Calculated properties

We ran PET-MAD-S 1.6 (machine-learned potential) on Al3P2As [C2221] and found that its formation energy from the elements is -0.69 eV atom⁻¹.
When Pt2CuZn [Fm-3m] is calculated with PET-MAD-S 1.6 (machine-learned potential), the formation energy from the elements is -0.42 eV atom⁻¹.
When V5CrO9F3 [Amm2] is calculated with PBE+U, the formation energy from the elements is -2.64 eV atom⁻¹.
We ran PBEsol on BiSbSe4 [Cmcm] and found that its formation energy from the elements is 0.01 eV atom⁻¹.
When rock-salt GeSe [Fm-3m] is calculated with PBE, the formation energy from the elements is -0.21 eV atom⁻¹. Experiment gives GeSe (Pnma) a formation enthalpy of -50.3 kJ/mol (298.15 K).
We ran vdW-DF-cx on BN [Fmm2] (remark: doubtful: it includes the strain energy of another functional's geometry) and found that its formation energy from the elements is -1.34 eV atom⁻¹. Measurements on BN (phase not stated) find a formation enthalpy of -252.4 kJ/mol, or -1.308 eV/atom (298 K).
When PbHgSSe [P-6m2] is calculated with PBE (remark: doubtful: it includes the strain energy of another functional's geometry), the formation energy from the elements is -0.25 eV atom⁻¹.
When HfPtSe4 [P2/m] is calculated with PET-OMat-S+D3(BJ) (machine-learned potential), the formation energy from the elements is -0.77 eV atom⁻¹.
When Ti2NbCN2 [Immm] is calculated with WC (remark: doubtful: it includes the strain energy of another functional's geometry), the formation energy from the elements is -1.59 eV atom⁻¹.
When HfZr2GeO8 [Amm2] is calculated with LAK (remark: doubtful: it includes the strain energy of another functional's geometry), the formation energy from the elements is -3.22 eV atom⁻¹.
When TiSi2C3 [P3m1] is calculated with PET-OMat-S (machine-learned potential), the formation energy from the elements is -0.17 eV atom⁻¹.
We ran PBEsol on In7NP6 [Imm2] and found that its formation energy from the elements is -0.13 eV atom⁻¹.
When CoPtNi2Si4 [Pm] is calculated with PBE, the formation energy from the elements is -0.54 eV atom⁻¹.
When Au3Si [Fm-3m] is calculated with PET-OMat-S (machine-learned potential), the formation energy from the elements is 0.15 eV atom⁻¹.
When Hf2Zr2CN3 [Imm2] is calculated with r²SCAN (remark: doubtful: it includes the strain energy of another functional's geometry), the formation energy from the elements is -1.82 eV atom⁻¹.
When SnReS3Se [P3m1] is calculated with rVV10, the formation energy from the elements is -0.25 eV atom⁻¹.